1. SrYCuTe3 (space group Cmcm): HSE06 theoretical Eg (direct) 1.52 eV
2. hexagonal KCuTe (space group No. 194): r2SCAN (remark: without LO-TO splitting) highest optical phonon frequency at Γ 178 1/cm
3. chalcopyrite MgSiP2: evGW0 from r2SCAN smallest direct gap from eigenvalue self-consistent GW0 2.43 eV [experiment: band gap 2.03 eV (chalcopyrite, 298 K, pseudodirect, E perpendicular to c, photoconductivity)]
4. triclinic AgTe5 (space group No. 2): r2SCAN+rVV10 theoretical bandgap 0.0 eV
5. orthorhombic Sc2SeS2 (space group No. 71): HSE06 net magnetization 0.0 μB/atom
6. cubic Ca3PbSe4 (space group No. 221): AMSET without the carriers' screening of phonons (r2SCAN's bands fitted to HSE06's, with spin-orbit coupling) polar optical phonon (POP) fraction of intrinsic electron scattering at 600 K 99 %, n-type power factor anisotropy at 600 K (AMSET, best-axis peak over worst-axis value at the same doping) 1.0, peak n-type thermoelectric power factor S²σ at 600 K along the most favorable axis, from AMSET 1.8 μW/(cm K²), electrical conductivity σ calculated with AMSET for 10¹⁹ cm⁻³ electron doping at 600 K 167 S/cm, AMSET-calculated mobility at 600 K for an electron concentration of 10¹⁹ cm⁻³ 104 cm²/Vs
7. Pd12Te (space group R-3), (11-20) surface: PBEsol work function φ 4.9 eV
8. magnesite (MgCO3) (space group R-3c): r2SCAN theoretical bandgap 5.8 eV
9. orthorhombic Mg6Pt (space group No. 63), (1 1 1) surface plane: r2SCAN work function φ 3.8 eV
10. Ga4SnSb2Te (space group I-42m): phonons at Γ and the response to a field (r2SCAN+rVV10) static dielectric constant εs (AMSET input) 17.4, ħω_po 22 meV
11. hexagonal Mn2Fe3Ge (space group No. 194): r2SCAN (remark: the magnetic order is undecided) max. atomic moment 3.71 Bohr magnetons, magnetization 2.11 T, Fermi-level spin polarization magnitude 14 %, energetic preference for ferromagnetism over the lowest-lying alternative ordering 3 meV per magnetic atom
12. double perovskite La2MgTiO6: r2SCAN+U four-phonon scattering fraction for heat-carrying modes at 300 K from the Boltzmann transport equation with r2SCAN+U 5.6 %
13. rhombohedral Er7FeI12 (space group No. 148): r2SCAN (remark: 4f moments left out; the magnetic order is undecided) max. atomic moment 0.49 Bohr magnetons, magnetization 0.00 T, energetic preference for ferromagnetism over the lowest-lying alternative ordering 0.0 meV per magnetic atom
14. orthorhombic NiBe2 (space group No. 70): r2SCAN r2SCAN resistivity of a square wire of width 8 nm at 300 K, including any spin-orbit correction 17.9 micro-ohm cm, τ_Drude (300 K, r2SCAN, SOC-corrected where applicable) 18.6 fs, ρph(77 K) from Ziman's formula (r2SCAN, with any SOC correction) 0.88 micro-ohm cm, r2SCAN plasma energy including any spin-orbit correction 5.06 eV, r2SCAN phonon-limited temperature coefficient of resistivity α at 300 K with any correction for spin-orbit coupling 0.459 % per K, ρ_max/ρ_min over directions (r2SCAN, SOC-corrected where applicable) 2.43
15. SrCaCu2O4 (space group P4/mmm): r2SCAN+U shear modulus μ 74 GPa, Young's modulus of elasticity 186 GPa
16. tetragonal PaAs2 (space group No. 129): r2SCAN λep⟨(ħω)²⟩ with the r²SCAN functional 64 meV², ω_log 12.8 meV
17. MnP-type NiSi: r2SCAN, for the best-conducting or the mean polarisation (remark: above a zero of ε1 at 1.29 eV that is too damped to count) lowest plasmon excitation energy (polarization-averaged or polarized along the best-conducting direction) 20.94 eV
18. tetragonal CaNiSi3 (space group No. 107): r2SCAN formation energy -0.5 eV per atom
19. monoclinic HfSe3 (space group No. 11): r2SCAN+rVV10 mass density 7.30 g/cc, ΔE vs. competing phases -14 meV per atom, cohesive energy 4.87 eV per atom
20. rhombohedral La3ScSe6 (space group No. 148): r2SCAN+rVV10 average volume per atom 31 Å³/atom
21. tetragonal LaCuOTe (space group No. 129): r2SCAN r2SCAN electronic dielectric constant 8.05
22. cubic Ta2WRu (space group No. 225): r2SCAN theoretical bandgap 0.0 eV
23. tetragonal ordered Mg0.5Zn0.5Ga (space group No. 123), (2 1 2) surface plane: r2SCAN surface energy 0.7 J/m2
24. EuSnI4 (space group P2/c): HSE06 theoretical Eg (direct) 2.69 eV